Q: What does r2SCAN+rVV10 give for NaSbTe2 (P-3m1, trigonal)?
A: The E_f is -0.53 eV per atom.